DFT results

Compound & Symmetry & Case & Method & Remark & Phonon-limited resistivity at 300 K [μΩ cm] & experimental value \\
\hline
rocksalt tantalum carbide & Fm-3m & uniaxial strain ∥ [110]: +1.5% & DFT (PBEsol) & - & 15.7 & unstrained TaC (fcc, Fm-3m): resistivity 30 μΩ cm (293 K) \\
orthorhombic Ag3Cu3Mo2 & Amm2 & same cell size and shape as Mo2Ru3Ag3 & DFT (PBEsol) & - & 75.1 & - \\
LiAu2ZnAl & P3m1 & - & r2SCAN meta-GGA & - & 10.8 & - \\
orthorhombic N3TiZr2 & Immm & - & DFT (PBEsol) & - & 18.1 & - \\
hexagonal Ag3Mg & P63/mmc & same cell size and shape as PdAg3 & DFT (PBEsol) & - & 2.9 & - \\
WPd6Zn & P4/mmm & - & DFT (PBEsol) & - & 42.7 & - \\
tetragonal AlSiSr & P4/nmm & - & DFT (PBEsol) & - & 30.3 & - \\
tetragonal Mo4TaTiW2 & P4/mmm & - & DFT (PBEsol) & - & 4.8 & - \\
hexagonal CuNbPt & P-6m2 & - & DFT (PBEsol) & - & 21.7 & - \\
cubic Rh2ZnZr & Fm-3m & same cell size and shape as TiRh2Zn & DFT (PBEsol) & - & 10.8 & - \\
hexagonal HfMgPd2 & P63/mmc & - & r2SCAN meta-GGA & - & 21.0 & - \\
orthorhombic nickel monosilicide & Pnma & +1.5% biaxial strain parallel to (001) & DFT (PBEsol) & - & 9.1 & unstrained NiSi (Pnma): resistivity 10.5 μΩ cm (298 K) \\
HfGe2 & Fddd & - & r2SCAN meta-GGA & - & 14.6 & HfGe2 (Cmcm): resistivity 58.7 μΩ cm \\
cubic Li2MgZn & Fm-3m & - & r2SCAN meta-GGA & - & 10.1 & - \\
trigonal Hf3N4Sc2 & P-3m1 & - & DFT (PBEsol) & - & 75.1 & - \\
tetragonal GeNiPd & P4/nmm & [001] axis strained by +1%, remaining dimensions unchanged & r2SCAN meta-GGA & - & 12.4 & - \\
tetragonal AgSc2Si2 & P4/mbm & - & DFT (PBEsol) & - & 30.1 & - \\
PdInSn & P63mc & - & r2SCAN meta-GGA & - & 14.1 & - \\
rhombohedral Ag5W & R32 & - & DFT (PBEsol) & - & 78.0 & - \\
tetragonal CaRuY2 & P4/mmm & - & r2SCAN meta-GGA & - & 12.6 & - \\
tetragonal AlCaLa2O & P4/mmm & - & r2SCAN meta-GGA & - & 37.6 & - \\
Au (gold) & - & uniaxial strain ∥ [111]: +0.75% & r2SCAN meta-GGA & doubtful: the cell may not be fully relaxed & 2.9 & unstrained Au (fcc, Fm-3m): resistivity 2.3 μΩ cm (293 K) \\
tetragonal Ir4Mg3Nb & P4/mmm & - & DFT (PBEsol) & - & 5.1 & - \\
cubic SiV6W & Pm-3 & - & DFT (PBEsol) & - & 64.2 & - \\